Crystal & Space group & System & Functional & Remark & Result \\
\hline
BeZnTe2 & P-4m2 & neutral Zn vacancy, 32-atom cell & PBEsol & doubtful: the moment doesn't fit the electron count, so bands are partly filled on this k-mesh & net spin magnetisation per cell 0.889 Bohr magnetons; maximum local spin moment 0.074 Bohr magnetons \\
Mg₂Cd₂S₃Te & R3m, #160 & bismuth at the tellurium position (BiTe), 1 in every 4 substituted & r²SCAN+D3(BJ) & doubtful: the moment doesn't fit the electron count, so bands are partly filled on this k-mesh & net spin magnetisation per cell 0.778 Bohr magnetons; maximum local spin moment 0.261 Bohr magnetons \\
SiO2 & P-1 & Pt substituting for Si (site 1 of 2), 1 in 12 & PBEsol & - & net spin magnetisation per cell 2 Bohr magnetons \\
α-P₃N₅ & C2/c, #15 & oxygen at the nitrogen position (ON) (site 2 of 3), 1 in every 20 substituted & TASK & - & net spin magnetisation per cell 1 Bohr magnetons; maximum local spin moment 0.300 Bohr magnetons \\
NiCo2O4 & I41/amd & Al substituting for Ni, 1 in 4 & HSE06 & - & net spin magnetisation per cell 5 Bohr magnetons; maximum local spin moment 1.696 Bohr magnetons; mean density of states in a window of roughly ±0.4 eV centred on E_F 0.180 states/eV per atom; spin polarisation near the Fermi level -96.49 % \\
Cd₄HgS₃Se₂ & Cm, #8 & copper at the cadmium position (CuCd) (next to 4 Se), 1 in every 12 substituted & r²SCAN & doubtful: the moment doesn't fit the electron count, so bands are partly filled on this k-mesh & net spin magnetisation per cell 0.562 Bohr magnetons; maximum local spin moment 0.196 Bohr magnetons \\
Mg₂CdTeO₆ & R3, #146 & neutral tellurium vacancy (VTe), calculated in a cell of 40 atoms & PBEsol & - & net spin magnetisation per cell 6 Bohr magnetons; maximum local spin moment 0.719 Bohr magnetons \\
α-V2O5 & Pmmn & Cu substituting for V, 1 in 8 & r²SCAN & - & net spin magnetisation per cell 2 Bohr magnetons; maximum local spin moment 1.370 Bohr magnetons \\
Cs₂NaYCl₆ & Fm3̄m, #225 & neutral chlorine vacancy (VCl), calculated in a cell of 30 atoms & r²SCAN & - & net spin magnetisation per cell 1 Bohr magnetons; maximum local spin moment 0.224 Bohr magnetons \\
Mg2FePd9 & P4/mmm & neutral Mg-on-Pd antisite (site 3 of 4), 48-atom cell & PBEsol & doubtful & net spin magnetisation per cell 15.52 Bohr magnetons \\
Ba2Ta2O7 & Cmcm & neutral Ba vacancy (12-fold site), 44-atom cell & r²SCAN & - & net spin magnetisation per cell 2 Bohr magnetons; maximum local spin moment 0.161 Bohr magnetons \\
In₃GaSe₄ & P1̄, #2 & cadmium at the indium position (CdIn) (site 3 of 3), 1 in every 12 substituted & SCAN+rVV10 & doubtful: the moment doesn't fit the electron count, so bands are partly filled on this k-mesh & net spin magnetisation per cell 0.556 Bohr magnetons; maximum local spin moment 0.037 Bohr magnetons \\